Simulation summary

Formula, System, Functional, Hirshfeld partial charge on the Rh atom of the first reactant [e], Si–H interatomic distance for the bond undergoing reaction in the second reactant [Å], Mayer bond order in reactant 2 of the Si–H bond involved in the reaction, Si Hirshfeld charge (reactant 2) [e]
gas-phase oxidative addition of SiH₂Cl₂ at Rh(C₂H₄)₂(acac) to form RhH(SiHCl₂)(C₂H₄)₂(acac), acac: acetylacetonate, ωB97X-D3(BJ), 0.36, 1.47, 0.94, 0.35